Computed values

baddeleyite-type HfO2, complex formed by C replacing O and Ta replacing Hf, charge -2, spin 1/2, on the O site with 4 Hf at a mean 2.20 Å, about C1 symmetry, nucleus: Hf with 6 O at 2.06 to 2.27 Å and 1 C at 2.19 Å, 3.42 Å from the atom with the most spin; PBEsol on HSE06 geometries; net spin on the atom (in its Voronoi cell): 0.031 electrons
sapphire (Al2O3), complex formed by C replacing Al and C replacing O, charge 0, spin 1/2, about C1 symmetry, nucleus: C with 1 C at 1.34 Å and 3 Al at 2.06 to 2.23 Å, part of the defect and with the most spin; r2SCAN on HSE06 geometries; net spin on the atom (in its Voronoi cell): 0.691 electrons
wurtzite AlN (P63mc, no. 186), complex formed by Zr replacing Al and an Al monovacancy, charge 0, spin 1, about Cs symmetry, nucleus: Al with 4 N at 1.87 to 1.89 Å, 1.87 Å from the atom with the most spin, mean of 2 alike, the lower in isotropic coupling's size of 2 such; HSE06; net spin on the atom (in its Voronoi cell): 0.001 electrons; net s spin on the atom (in its PAW sphere): -0.003 electrons; net p spin on the atom (in its PAW sphere): -0.005 electrons; net d spin on the atom (in its PAW sphere): 0.004 electrons
rutile O2Sn, complex formed by N replacing O and N replacing O, charge 0, spin 1, about C2h symmetry, nucleus: Sn with 5 O at 2.04 to 2.08 Å and 1 N at 2.11 Å, 2.11 Å from the atom with the most spin, mean of 4 alike; DD-PBE0 on HSE06 geometries; net spin on the atom (in its Voronoi cell): -0.005 electrons
hexagonal La2O3, complex formed by Ge replacing La and an O monovacancy, charge 0, spin 1/2, on the O site with 4 La at a mean 2.39 Å, about Cs symmetry, nucleus: La with 7 O at 2.34 to 2.94 Å, 3.89 Å from the atom with the most spin, mean of 2 alike; DD-PBE0 on HSE06 geometries (remark: this charge is never the stable one); net spin on the atom (in its Voronoi cell): 0.015 electrons
3C-CSi, Mn replacing Si, 3C polytype, charge +1, spin 1, about Td symmetry, nucleus: Mn with 4 C at 1.92 Å, part of the defect and with the most spin; HSE06 (remark: may be spin-contaminated); net spin on the atom (in its Voronoi cell): 2.759 electrons; net s spin on the atom (in its PAW sphere): 0.023 electrons; net p spin on the atom (in its PAW sphere): -0.039 electrons; net d spin on the atom (in its PAW sphere): 2.709 electrons
3C-GaP, complex formed by O replacing P and S replacing P, charge +1, spin 1/2, about Cs symmetry, nucleus: P with 4 Ga at 2.35 to 2.37 Å, 2.37 Å from the atom with the most spin, mean of 2 alike; r2SCAN on HSE06 geometries (remark: this charge is never the stable one); net spin on the atom (in its Voronoi cell): 0.082 electrons
HfO4Si (I41/amd, no. 141), complex formed by a Si-on-Hf antisite and a Si-on-Hf antisite, charge +3, spin 3/2, about C1 symmetry, nucleus: Si with 4 O at 1.60 to 1.71 Å, part of the defect, 7.06 Å from the atom with the most spin; DD-PBE0 on HSE06 geometries; net spin on the atom (in its Voronoi cell): 0.000 electrons
diamond cubic Si (Fd-3m), Au on Si's site next to Ge on Si's site, charge 0, spin 3/2, about C3v symmetry, nucleus: Ge with 3 Si at 2.38 Å and 1 Au at 2.52 Å, part of the defect, 2.52 Å from the atom with the most spin; r2SCAN on HSE06 geometries (remark: the ground state is unsure); net spin on the atom (in its Voronoi cell): 0.282 electrons
wurtzite GaN (P63mc), In on Ga's site next to a vacancy of Ga, charge -1, spin 1, about Cs symmetry, nucleus: Ga with 4 N at 1.92 to 1.95 Å, 1.93 Å from the atom with the most spin, mean of 2 alike; DD-PBE0 on HSE06 geometries; net spin on the atom (in its Voronoi cell): -0.001 electrons
HfO4Zr (Pc, no. 7), complex formed by La replacing Hf and an O monovacancy, polar orthorhombic phase, Hf and Zr in alternate (001) planes, charge -2, spin 1/2, on the O site with 2 Hf and 1 Zr at a mean 2.11 Å, about C1 symmetry, nucleus: Zr with 6 O at 2.05 to 2.38 Å, 5.06 Å from the atom with the most spin; DD-PBE0 on HSE06 geometries; net spin on the atom (in its Voronoi cell): 0.005 electrons
cubic Y2O3 (Ia-3), Hf on Y's site next to interstitial O, charge 0, spin 1/2, on the Y site with 6 O at a mean 2.28 Å, about C1 symmetry, nucleus: Y with 7 O at 2.24 to 2.49 Å, 2.29 Å from the atom with the most spin; DD-PBE0 on HSE06 geometries (remark: this charge is never the stable one); net spin on the atom (in its Voronoi cell): -0.007 electrons
ZB AsGa, complex formed by O replacing As and Si replacing Ga, charge -1, spin 1/2, about Cs symmetry, nucleus: Ga with 4 As at 2.46 to 2.48 Å, 4.48 Å from the atom with the most spin, mean of 2 alike; HSE06 (remark: this charge is never the stable one); net spin on the atom (in its Voronoi cell): 0.029 electrons; net s spin on the atom (in its PAW sphere): 0.011 electrons; net p spin on the atom (in its PAW sphere): 0.011 electrons; net d spin on the atom (in its PAW sphere): 0.002 electrons
O4SiZr (I41/amd, no. 141), complex formed by P replacing Si and P replacing Si, charge +1, spin 1/2, about Cs symmetry, nucleus: P with 4 O at 1.52 to 1.55 Å, part of the defect, 3.7 Å from the atom with the most spin; HSE06 (remark: this charge is never the stable one); net spin on the atom (in its Voronoi cell): 0.008 electrons; net p spin on the atom (in its PAW sphere): 0.004 electrons; net d spin on the atom (in its PAW sphere): 0.003 electrons
diamond-cubic Ge (Fd-3m), Co on Ge's site, at the measured lattice, charge -1, spin 1, about C3v symmetry, nucleus: Ge with 4 Ge at 2.45 to 2.47 Å, 3.97 Å from the atom with the most spin, mean of 3 alike; r2SCAN on HSE06 geometries (remark: sensitive to the k-mesh); net spin on the atom (in its Voronoi cell): 0.002 electrons
diamond (C), complex formed by Si at a substitutional site and a monovacancy, charge +1, spin 1/2, about C2h symmetry, nucleus: C with 4 C at 1.54 to 1.56 Å, 1.54 Å from the atom with the most spin, mean of 2 alike; r2SCAN on HSE06 geometries; net spin on the atom (in its Voronoi cell): 0.000 electrons
zinc-blende SiGe (F-43m), Ni on Si's site, an ordered alloy, charge -1, spin 1/2, about Cs symmetry, nucleus: Si with 4 Ge at 2.39 to 2.41 Å, 3.94 Å from the atom with the most spin, mean of 2 alike; PBEsol on HSE06 geometries (remark: not the lowest state that a search found; not HSE06's ground state); net spin on the atom (in its Voronoi cell): 0.039 electrons
zinc blende InP, complex formed by an In monovacancy and a H interstitial, charge -1, spin 1/2, about Cs symmetry, nucleus: P with 4 In at 2.56 to 2.57 Å, 4.05 Å from the atom with the most spin; DD-PBE0 on HSE06 geometries; net spin on the atom (in its Voronoi cell): 0.043 electrons
monoclinic ZrO2 (P21/c), Pt on Zr's site, charge -1, spin 1/2, about C1 symmetry, nucleus: Pt with 6 O at 1.98 to 2.29 Å, part of the defect and with the most spin; HSE06 (remark: this charge is never the stable one); net spin on the atom (in its Voronoi cell): 0.662 electrons; net s spin on the atom (in its PAW sphere): 0.014 electrons; net p spin on the atom (in its PAW sphere): 0.002 electrons; net d spin on the atom (in its PAW sphere): 0.641 electrons
rutile (O2Ti), complex formed by Mg replacing Ti and an O monovacancy, charge -1, spin 1/2, about C1 symmetry, nucleus: O with 2 Ti at 1.83 to 1.97 Å and 1 Mg at 1.97 Å, 1.97 Å from the atom with the most spin; r2SCAN on HSE06 geometries; net spin on the atom (in its Voronoi cell): -0.007 electrons